Compound	Symmetry	System	Theory	Remark	Work function [eV]
Sc5SeS5 (0 1 0)	P-1	5.5 Å film	DFT-r2SCAN	-	3.4
Mn3TaTi2 (1 0 1)	P4/mmm	11.3 Å film	AM05	doubtful	3.3